| formula | symmetry | case | theory | result |
|---|---|---|---|---|
| AlPO2S2 | No. 84 | - | HSE06 | theoretical band gap 4.3 eV |
| AcVO3 | No. 74 | bands: r2scan, kelvin: 600 | r²SCAN+DMFT on the frontier bands at 600 K | instantaneous local moment along one axis by DMFT on the frontier bands 1.98 μB |